Simulation summary

free-standing (100) slab of antipolar orthorhombic (Pbca) HfO2 with 6 cation layers, top and bottom surfaces each with 1 additional O bonded as peroxide per 26 Å² in-plane cell, indices in the 10.0 × 5.2 × 5.0 Å basis
functional: r2SCAN+rVV10
remark: not checked against measurements
E_surf (mean of both faces, relative to the crystal and free O2 at 0 K): 2.40 J/m2
formation energy relative to monoclinic P21/c bulk and gas-phase O2 at 0 K: 679.0 meV per cation
total energy of the corresponding bulk phase relative to the bulk m-phase (P21/c): 24.0 meV per cation
energy to add oxygen from O2 to the adsorbate-free film as peroxide, per added atom (negative if downhill): 0.039 eV
absolute electrostatic potential energy difference between the vacuum regions on either side of the slab: 0.00 eV
change in ionization potential relative to the bare film (from the bulk VBM, averaged over both surfaces): -0.04 eV